{"formula": "TmBi2O4Cl", "sg": "#123", "xc": "DFT (r2SCAN)", "E_f [eV/atom]": -2.27}
{"formula": "C17H17ClO4", "sg": "#2", "xc": "r2SCAN+rVV10", "E_f [eV/atom]": -0.24}
{"formula": "NiSiSe", "sg": "Pca21", "xc": "DFT (r2SCAN)", "E_f [eV/atom]": -0.33}
{"formula": "AuGaGe", "sg": "#186", "xc": "DFT (r2SCAN)", "E_f [eV/atom]": -0.05}
{"formula": "Li2CeYTe4", "sg": "P2/m", "xc": "r2SCAN+rVV10", "E_f [eV/atom]": -1.52}
{"formula": "LaYIr", "sg": "C2/m", "xc": "DFT (r2SCAN)", "E_f [eV/atom]": -0.68}
{"formula": "CuNbSe2", "sg": "#11", "xc": "DFT (r2SCAN)", "E_f [eV/atom]": -0.70}
{"formula": "Tl3Cu2PdF9", "sg": "C2", "xc": "r2SCAN+U", "E_f [eV/atom]": -1.84}
{"formula": "BaCm2Si2S8", "sg": "#9", "xc": "DFT (r2SCAN)", "E_f [eV/atom]": -1.67}
{"formula": "Cs2KNiF6", "sg": "#139", "xc": "r2SCAN+U", "E_f [eV/atom]": -2.67}
{"formula": "SrYNiTe3", "sg": "#12", "xc": "r2SCAN+rVV10", "E_f [eV/atom]": -1.33}
{"formula": "K3Be2Cl8", "sg": "#166", "xc": "r2SCAN+rVV10", "E_f [eV/atom]": -1.84}
{"formula": "WIr2Zn", "sg": "P4/mmm", "xc": "DFT (r2SCAN)", "E_f [eV/atom]": -0.34}
{"formula": "RbCrMo2O8", "sg": "#164", "xc": "r2SCAN+U", "E_f [eV/atom]": -2.13}
{"formula": "V2Al3", "sg": "#83", "xc": "DFT (r2SCAN)", "E_f [eV/atom]": -0.26}
{"formula": "TlIr2F11", "sg": "#72", "xc": "DFT (r2SCAN)", "E_f [eV/atom]": -1.72}